First-principles data

crystal & symmetry & case & functional & remark & result \\
\hline
γ-MoC & - & +2% (0001) biaxial strain & r2SCAN+rVV10 & - & density of states within about 0.2 eV of the Fermi energy 0.209 states/eV per atom; ⟨v$_F$⟩ 5.686 10⁵ m/s; strain energy 19.60 meV atom⁻¹; average in-plane normal stress (+ tensile, − compressive) 14.78 GPa \\
Mn$_3$Ni & No. 221 & - & WC & doubtful & density of states within about 0.2 eV of the Fermi energy 1.335 states/eV per atom; ⟨v$_F$⟩ 2.718 10⁵ m/s \\
Co$_5$Al$_4$Ge & No. 123 & [001] axis strained uniaxially by +0.5% & PBEsol & - & density of states within about 0.2 eV of the Fermi energy 0.508 states/eV per atom; spin polarization around the Fermi energy 25.27 %; maximum spin magnetic moment on a single atom 0.556 μB; strain energy 0.094 meV atom⁻¹; tension-positive uniaxial stress 0.868 GPa \\
GeSi$_3$C$_6$ & No. 8 & 5 GPa & r2SCAN+SOC & - & density of states within about 0.2 eV of the Fermi energy 0.139 states/eV per atom \\
BaCaMo$_2$N$_2$ & No. 115 & - & rev-vdW-DF2 & - & density of states within about 0.2 eV of the Fermi energy 0.366 states/eV per atom \\
LaTiPt$_2$Zn & No. 119 & +0.75% (100) biaxial strain & OFR2 & - & density of states within about 0.2 eV of the Fermi energy 1.057 states/eV per atom \\
Ca$_2$Rh$_2$Zn & No. 71 & - & optB88-vdW & - & density of states within about 0.2 eV of the Fermi energy 0.566 states/eV per atom \\
La$_2$Pt & No. 140 & at the lattice parameters of La$_2$Ni & HSEsol & - & density of states within about 0.2 eV of the Fermi energy 0.816 states/eV per atom \\
Ba2YZrO6 & C2/m & +1.2% biaxial strain in the (001) plane & PBEsol & - & density of states within about 0.2 eV of the Fermi energy 1.067 states/eV per atom; strain energy 2.515 meV atom⁻¹; average in-plane normal stress (+ tensile, − compressive) 2.171 GPa \\
WNb5 & C2/m & on the lattice of WMo5 & PBEsol & - & density of states within about 0.2 eV of the Fermi energy 1.044 states/eV per atom \\
LiCu$_3$ & No. 25 & at the lattice parameters of PdCu$_3$ & optB88-vdW & - & density of states within about 0.2 eV of the Fermi energy 0.309 states/eV per atom \\
Sc$_3$Pd$_2$Cu & No. 123 & - & r2SCAN+rVV10 & doubtful: the average over energy may be far from the value at the Fermi level itself, and can even change the other way & density of states within about 0.2 eV of the Fermi energy 0.680 states/eV per atom \\
Hg$_2$Ag$_3$ & No. 12 & - & HISS & - & density of states within about 0.2 eV of the Fermi energy 0.220 states/eV per atom \\
Si$_2$CGe & No. 42 & - & GFN1-xTB (tight binding) & - & density of states within about 0.2 eV of the Fermi energy 0.086 states/eV per atom \\
Y$_3$RuAl$_3$Sn$_2$ & No. 189 & - & rev-vdW-DF2 & - & density of states within about 0.2 eV of the Fermi energy 0.396 states/eV per atom \\
AgCuZnAl & No. 99 & - & MS-PBEl & - & density of states within about 0.2 eV of the Fermi energy 0.181 states/eV per atom; ⟨v$_F$⟩ 11.56 10⁵ m/s \\